DFT results

Crystal  Space group  Case  Method  Remark  Result
In2Te  Cmcm, no. 63  (100) slab, 6.5 Å thick layer  SCAN+rVV10  -  calculated band gap 0.00 eV
AlCd3Pd12  Im-3m, no. 229  -  mBEEF  -  density of states within about 0.4 eV of the Fermi level 0.820 states/eV per atom; energy of mixing from Pd3Cd and Pd3Al in the Pm-3m structure 7.716 meV/atom
Lu2O5Ti  Cmcm, no. 63  (001) slab, 10.3 Å thick layer  HSE03  -  electron affinity 1.16 eV
Sc3RhGaAl2Sn2  -  (010) film, about 12 Å thick ({10-10} on the underlying hexagonal axes)  HSE06 hybrid DFT  -  density of states within about 0.2 eV of the Fermi level 0.339 states/eV per atom
GaZr2  P63/mmc, no. 194  (10-10) slab, 8.3 Å thick layer  DFT-LDA  doubtful  density of states within about 0.2 eV of the Fermi level 1.330 states/eV per atom
PtSSn  Pca21, no. 29  (100) slab, 6.1 Å thick layer  GGA-PBEsol  -  calculated band gap 0.82 eV
W2TiSi2C5  P3m1  neutral W vacancy (site 1 of 2), 40-atom cell  r2SCAN meta-GGA  -  mean outward shift of the defect site's first shell of neighbours 0.127 Å; largest shift of a host atom 0.533 Å
Nb3W4  R-3m  -  PET-MAD-S 1.6 (machine-learned potential)  -  lowest optical phonon at the zone centre (negative if imaginary) 106.0 cm⁻¹